formula, space group, case, functional, bulk modulus [GPa]
trigonal Hg₃Zn₃S₂Se₄, P3m1, -, DFT (r2SCAN), 59
cubic ZnNi₃S₄, P-43m, -, DFT-PBEsol, 52
monoclinic TaMnAu₆, C2/m, -, DFT (r2SCAN), 164
tetragonal InGaB₂N₄, I-42m, -, MACE-MPA-0 (machine-learned potential), 219
orthorhombic Pt₃Ni₂Al, Cmmm, -, EAM (force field), 202
trigonal CsScMnI₆, P312, -, PET-OMat-S (machine-learned potential), 10
hexagonal HfTiAsB, P6₃mc, at the lattice parameters of HfTiAsP, DFT-PBEsol, 94
tetragonal Lu₄Pd₅In, P4/mmm, -, DFT (r2SCAN), 112
trigonal Cd₃ZnSSe₃, P3m1, -, DFT-PBEsol, 55
PuZn2, Fd-3m, -, DFT (LDA), 91
tetragonal CsSrBi, P4/nmm, at p = 3 GPa, DFT (LDA), 30
hexagonal SrPdAs, P-6m2, -, PET-MAD-S 1.6 (machine-learned potential), 68